First-principles data

## K3RbH4 [Pm-3m]
B3LYP results
remark: doubtful: it includes the strain energy of another functional's geometry
ΔE_mix vs. Fm-3m RbH and Fm-3m KH: 7.589 meV/atom